First-principles data

r2SCAN run on Ca3 Mg1 O4 (Pmmm, orthorhombic), (102) surface, Ca3 Mg1 O4-terminated, with Ca3 Mg1 O4 beneath, from the bulk band edges finished: E_vac − E_CBM = -0.02 eV
HSE06 run on As4 Ca5 P4 (C2/m, monoclinic), (110) surface, P-terminated, with As beneath, from the bulk band edges finished: E_vac − E_CBM = 3.37 eV
HSE06 run on O4 Sn1 Ti1 (Cm, monoclinic), (010) surface, O-terminated, with TiSnO2 beneath, from the bulk band edges finished: E_vac − E_CBM = 5.05 eV
HSE06 run on Ru1 Sn1 Te1 (P21/c, monoclinic), (100) surface, Sn-terminated, with Ru beneath, from the bulk band edges finished: E_vac − E_CBM = 3.87 eV
HSE06 run on MgTi2(PO4)3 (R-3c), (11-26) surface, ending in O over O and 4 O, from the bulk band edges finished: E_vac − E_CBM = 4.74 eV
HSE06 run on C40 CrSi2 (P6222), (10-10) surface, ending in 2 Si over Si, from the bulk band edges finished: E_vac − E_CBM = 3.32 eV
HSE06 run on Br9 Cs3 Nb2 (P63/mmc, hexagonal), (0001) surface, Cs-terminated, with 3 Br beneath, from the bulk band edges finished: E_vac − E_CBM = 3.55 eV
HSE06 run on N3 O9 Tm1 (P21/c, monoclinic), (100) surface, O-terminated, with O and N beneath, from the bulk band edges (remark: 4f levels left out) finished: E_vac − E_CBM = 4.25 eV
HSE06 run on Ag2 Cd1 Si1 Te4 (I-42m, tetragonal), (101) surface, terminated by a half layer of Cd, with Te beneath, from the bulk band edges finished: E_vac − E_CBM = 4.32 eV
r2SCAN run on Ba3LaInO6 (R-3c), (10-11) surface, ending in half a plane of BaLa over O, from the bulk band edges finished: E_vac − E_CBM = -0.44 eV
r2SCAN run on Ge7 Si9 (P1, triclinic), (1-20) surface, Ge3Si5-terminated, with Ge4Si4 beneath, from the bulk band edges finished: E_vac − E_CBM = 4.30 eV
r2SCAN+rVV10 run on C4H16I4N2O2Pb (P21/c, monoclinic), (001) surface, terminated by I (out of HI), with H, H (out of HI) and H beneath, from the bulk band edges finished: E_vac − E_CBM = 3.49 eV
r2SCAN run on B1 C1 Cl2 N1 Sr3 (Pnma, orthorhombic), (201) surface, terminated by SrCl (out of Sr2CCl), with N, SrB, SrC (out of Sr2CCl) and CCl beneath, from the bulk band edges finished: E_vac − E_CBM = 0.76 eV
r2SCAN+rVV10 run on Na3GeTe3 (P21/c), (010) surface, ending in Na over Te, from the bulk band edges finished: E_vac − E_CBM = 2.68 eV
r2SCAN run on antiperovskite Ca3SnO (Pm-3m, cubic), (110) surface, terminated by a half layer of Ca, with CaSnO beneath, from the bulk band edges (remark: The ionisation energy lies outside the usual range, so it may be wrong) finished: E_vac − E_CBM = 1.61 eV
r2SCAN run on SrCaF4 (R-3m), (01-15) surface, ending in F over Sr, from the bulk band edges finished: E_vac − E_CBM = -0.10 eV
r2SCAN+rVV10 run on Ba2 Bi2 Mg1 (Cmc21, orthorhombic), (010) surface, Ba-terminated, with Bi beneath, from the bulk band edges finished: E_vac − E_CBM = 2.15 eV
HSE06 run on Ba2 In1 Ir1 O6 (C2/m, monoclinic), (001) surface, terminated by a half layer of In, with O beneath, from the bulk band edges finished: E_vac − E_CBM = 3.74 eV
HSE06 run on Cs1 Cu1 S4 (P212121, orthorhombic), (001) surface, Cs-terminated, with S beneath, from the bulk band edges finished: E_vac − E_CBM = 1.55 eV
r2SCAN+U run on Al1 Cr1 F6 (R-3, rhombohedral), (10-14) surface, terminated by 2 F, with AlCrF2 beneath, from the bulk band edges finished: E_vac − E_CBM = 5.91 eV
r2SCAN run on Nb2O5 (P1), (010) surface, ending in O (out of NbO) over Nb (out of NbO2), 2 O (out of NbO2), Nb (out of NbO) and 2 O, from the bulk band edges finished: E_vac − E_CBM = 4.18 eV [expt.: Nb2O5 (phase not stated): electron affinity 4.33 eV]
r2SCAN run on Cs1 La1 O8 S2 (P21/c, monoclinic), (100) surface, Cs-terminated, with 2 O beneath, from the bulk band edges finished: E_vac − E_CBM = 0.64 eV
r2SCAN+U run on ZnNi4O5 (C2/m), (010) surface, ending in ZnNi4O5 over ZnNi4O5, from the bulk band edges finished: E_vac − E_CBM = 2.64 eV
HSE06 run on Cd1 Cl3 H3 O1 (Pnma, orthorhombic), (001) surface, Cl-terminated, with Cl and Cd beneath, from the bulk band edges finished: E_vac − E_CBM = 3.47 eV
HSE06 run on Cs2 Mn3 Te4 (Ibam, orthorhombic), (010) surface, Mn-terminated, with CsTe2 beneath, from the bulk band edges finished: E_vac − E_CBM = 2.86 eV
r2SCAN run on Cr1 Cu1 S4 Zr1 (Imma, orthorhombic), (001) surface, Cu-terminated, with Cr2S4 beneath, from the bulk band edges finished: E_vac − E_CBM = 5.14 eV
r2SCAN+rVV10 run on La3InTe6 (Cmc21), (111) surface, ending in Te over In, from the bulk band edges finished: E_vac − E_CBM = 3.94 eV
HSE06 run on Cd1 Se2 Zn1 (P3m1, trigonal), (10-12) surface, terminated by a half layer of Se, with Zn beneath, from the bulk band edges finished: E_vac − E_CBM = 5.00 eV
r2SCAN+U+rVV10 run on C4H12N2O10P2V2 (P21/c, monoclinic), (011) surface, O-terminated, with H beneath, from the bulk band edges finished: E_vac − E_CBM = 3.52 eV
HSE06 run on cubic Cs3Sb (Fm-3m, cubic), (100) surface, terminated by a half layer of Cs, with CsSb beneath, from the bulk band edges (remark: The ionisation energy lies outside the usual range, so it may be wrong) finished: E_vac − E_CBM = 0.02 eV [expt.: Cs3Sb (DO3, Fm-3m): electron affinity 0.45 eV (film, approximate, p-type photocathode layer with excess Sb, optical absorption and photoemission)]
HSE06 run on InGa7O12 (P-1), (01-1) surface, ending in 4 Ga over O, from the bulk band edges finished: E_vac − E_CBM = 5.16 eV
HSE06 run on S2 Se1 Zr1 (P21/m, monoclinic), (101) surface, S-terminated, with Se beneath, from the bulk band edges finished: E_vac − E_CBM = 4.40 eV